Within DD-r2SCAN, Al on Si's site next to interstitial H in alpha-quartz SiO2 (P3221) (net spin 1 μB at charge +1 and 0 μB at charge 0) is found to have a mass-weighted displacement ΔQ between the charge states (+1/0) of 1.99 amu^½ Å and a largest displacement of an atom between the charge states (+1/0) of 0.17 Å.
Within HSE06, vanadium (V, which isn't a vacancy) on Ga's site in zinc-blende GaP (F-43m) (net spin 2 μB at charge 0 and 3 μB at charge -1) is found to have a mass-weighted displacement ΔQ between the charge states (0/-1) of 2.05 amu^½ Å and a largest displacement of an atom between the charge states (0/-1) of 0.18 Å.
Within HSE06, Au on Si's site next to interstitial C in diamond cubic Si (Fd-3m) (net spin 2 μB at charge +1 and 1 μB at charge 0) (remark: the same atoms are lower as another defect; the spin is unsure) is found to have a mass-weighted displacement ΔQ between the charge states (+1/0) of 1.48 amu^½ Å and a largest displacement of an atom between the charge states (+1/0) of 0.09 Å.
Within HSE06, Mg on Cu's site in Cu2O (Pn-3m) (net spin 1 μB at charge 0 and 0 μB at charge -1, in a metastable form at charge 0) is found to have a mass-weighted displacement ΔQ between the charge states (0/-1) of 3.16 amu^½ Å and a largest displacement of an atom between the charge states (0/-1) of 0.23 Å.
Within HSE06, the sulfur–vacancy complex (S_O–Va_O) in beta-Ga2O3 (C2/m, No. 12) (O sites: CN = 3 to Ga, d_avg = 1.91 Å, and CN = 3 to Ga, d_avg = 1.87 Å, M = 1 μB (q = +1), 0 μB (q = 0), metastable at q = +1) (remark: one charge is never the lowest (negative U)) is found to have a mass-weighted displacement ΔQ between the charge states (+1/0) of 3.46 amu^½ Å and a largest displacement of an atom between the charge states (+1/0) of 0.28 Å.
Within HSE06, F on O's site in HfSiO4 (I41/amd) (net spin 1 μB at charge 0 and 0 μB at charge -1) (remark: one charge is never the lowest (negative U)) is found to have a mass-weighted displacement ΔQ between the charge states (0/-1) of 2.48 amu^½ Å and a largest displacement of an atom between the charge states (0/-1) of 0.18 Å.
Within HSE06, SiO2/Si(001) interface with a nearby oxygen vacancy (3.1 Å from interface 2 in a-SiO2, coordinated by 2 Si) (remark: one site in one model; one charge is only metastable; its rebonding leaves an atom further out short of a bond; the defect moves or rebonds away from this site; this method missed its lab check; includes rebonding) is found to have a mass-weighted displacement ΔQ between the charge states (0/-1) of 11.2 amu^½ Å.
Within HSE06, the boron–calcium complex (B_Ga–Ca_Ga) in hexagonal GaN (spin magnetic moments of 2 and 1 μB in charge states +1 and 0, respectively) (remark: the same atoms are lower as another defect) is found to have a mass-weighted displacement ΔQ between the charge states (+1/0) of 1.87 amu^½ Å and a largest displacement of an atom between the charge states (+1/0) of 0.15 Å.